| Formula | Symmetry | Case | Functional | Remark | E_f [eV] |
|---|---|---|---|---|---|
| Al2AuTi | P4/mmm | neutral Al-site vacancy, 32-atom cell, μ_i = μ_i(pure element) | SevenNet-l3i5 (machine-learned potential) | - | 1.20 |
| CoRuMo2Ta4 | R-3m | neutral Mo on the Ta site (next to 3 Co, 4 Mo and 1 Ru), 32-atom cell, μ_i = μ_i(pure element) | SOGGA | doubtful: it includes the strain energy of another functional's geometry | 0.79 |
| NbTiCAs | P63mc | neutral As self-interstitial, 32-atom cell, μ_i = μ_i(pure element) | PET-MAD-S 1.6 (machine-learned potential) | - | 6.07 |
| SiP2O7 | P21/c | neutral O interstitial, 40-atom cell, from the pure elements | r2SCAN+D3(BJ)-ATM | - | 3.13 |
| Sc3PtC | Imma | neutral Pt-on-Sc antisite (15-fold site), 30-atom cell, from the pure elements | r2SCAN-L | doubtful: it includes the strain energy of another functional's geometry | 0.09 |
| AlGaIn2Sb4 | Pm | neutral Sb-site vacancy (site 5 of 8), 32-atom cell, μ_i = μ_i(pure element) | BEEF-vdW | doubtful: it includes the strain energy of another functional's geometry | 1.25 |
| MoSTe | P-6m2 | neutral S on the Te site, 54-atom cell, μ_i = μ_i(pure element) | PET-OMat-S (machine-learned potential) | doubtful: it includes the strain energy of another functional's geometry | -1.33 |
| Sn2Ge3C | Cm | neutral C-site vacancy, 30-atom cell, μ_i = μ_i(pure element) | SOGGA | doubtful: it includes the strain energy of another functional's geometry | -1.88 |
| Pt3NiCuAl3 | R3 | neutral Al vacancy, 32-atom cell, from the pure elements | DFT-HSE06 | doubtful: it includes the strain energy of another functional's geometry | 3.01 |
| NiPdLaSb2 | P4/nmm | neutral Ni-site vacancy, 30-atom cell, μ_i = μ_i(pure element) | DFT-r2SCAN | - | 0.64 |
| VMo3S5Se3 | P3m1 | neutral Se-site vacancy (site 2 of 3), 36-atom cell, μ_i = μ_i(pure element) | r2SCAN+D3(BJ) | - | 2.86 |
| Ge11Si | R3 | neutral Si self-interstitial, Si-rich limit, 48-atom supercell | DFT-PBEsol | - | 2.99 |
| Ag4GaSn | C2/m | neutral Ag interstitial, 24-atom cell, from the pure elements | DFT-PBEsol | - | 0.97 |
| In12AgMg3 | P4/mmm | neutral In-site vacancy (site 3 of 5), 32-atom cell, μ_i = μ_i(pure element) | DFT-HSE06 | doubtful: it includes the strain energy of another functional's geometry | 0.43 |
| TlNaFr2Cl6 | Fm-3m | neutral Na on the Tl site, 40-atom cell, μ_i = μ_i(pure element) | vdW-DF-cx | doubtful: it includes the strain energy of another functional's geometry | 1.45 |
| Pt8Nb | I4/mmm | neutral O interstitial defect, Pt-rich limit, 27-atom supercell | MACE-MPA-0 (machine-learned potential) | - | 1.34 |